Compound & Symmetry & Method & Volume per atom [Å³/atom] \\
\hline
Hf$_{3}$Ti$_{2}$MoN$_{6}$ & P$\bar{6}$2m & LDA & 10.1 \\
InGa$_{3}$As$_{4}$ & Amm2 & GFN1-xTB (tight binding) & 24.3 \\
ZrSn$_{2}$S$_{6}$ & C2/m & r2SCAN+D3(BJ) & 23.1 \\
TiVMnCo & P4mm & GGA-PBE & 12.5 \\